formula, functional, nearest-neighbour W–W spacing (minimum) [angstrom]
Σ7 (321)[-111] symmetric tilt grain boundary in bcc W, r²SCAN, 2.55